Calculated properties

| Compound | System | Functional | Remark | Result |
|---|---|---|---|---|
| unsupported (011) nanosheet comprising 8 cationic layers of orthorhombic Pca21-ZrO2 | polar direction c, strained +3% along both in-plane directions, compensating ions added per 40 Å² cell: 1 OH⁻ on the positive side, 1 H⁺ on the negative side | LDA on r2SCAN+rVV10 geometries | not checked against measurements; sensitive to the arrangement of H | vacuum level offset ΔE_vac (positive polar face minus negative polar face) 1.49 eV |
| gas-phase dissociation mmp → CH3OCH2C(CH3)2 + O | parent molecule: 1-methoxy-2-methyl-2-propoxyl radical | r2SCAN-D4//ωB97X-D3(BJ) | not checked against measurements | bond dissociation energy at 0 K 4.03 eV |
| gas-phase reaction MoCl5(NMe2) → MoCl5 + NMe2 | - | a collision-limit estimate on ωB97M(2)//PBE0-D3(BJ) | not checked against measurements | log10 of the upper limit to the high-pressure-limit rate constant (s⁻¹) at 200 °C 2.7; log10 of the upper limit to the high-pressure-limit rate constant (s⁻¹) at 300 °C 5.6; log10 of the upper limit to the high-pressure-limit rate constant (s⁻¹) at 400 °C 7.7 |
| gaseous tetraethoxysilane (Si(OEt)4) | C atom (bonded to 3 H and C; one of 4 alike), free molecule | r2SCAN+rVV10 | - | bonded C–H distance 1.09 Å; bond distance R(C–C) 1.51 Å |
| gaseous nitrous oxide (N2O) | O atom (bonded to N), free molecule | r2SCAN ΔSCF on r2SCAN+rVV10 geometries | - | O 1s binding energy (referenced to the vacuum level, calibrated to one measured line) 541.80 eV; ΔE_B(O 1s) relative to O bound to 2 H in H2O(g) 1.90 eV; initial-state contribution to the O 1s core-level shift relative to O bonded to 2 H in gas-phase H2O 2.75 eV; O 1s final-state shift (screening part only) vs. O bonded to 2 H in H2O(g) -0.85 eV |
| AlF2 adsorbed on Al-terminated Al3Ti(110) | - | optB88-vdW//rev-vdW-DF2 | the same calculation in rev-vdW-DF2 missed its lab check | formation energy relative to Al(s), HF(g) and H2(g) -4.08 eV |
| glassy Si2N2O | one Ar atom | PBE0-D3(BJ) on r2SCAN+rVV10 geometries | not checked against measurements; a learned potential made the glass; in some cells counted from a lower form of the glass | median diffusion activation energy E_D (5 cells, maximum along the most favourable pathway through the glass, measured from the most stable site) 4.22 eV |
| H-covered Si(001)-2×1 | reaction H* + H* → H2(g) (recombinative desorption) at the two atoms of one dimer (Ge-H and Ge-H), 2.36 nm² cell | ωB97M-V//r2SCAN+rVV10 | r2SCAN+rVV10 missed its lab check on barriers | activation energy 2.60 eV; activation energy of the reverse reaction starting from the adsorbed products 1.02 eV |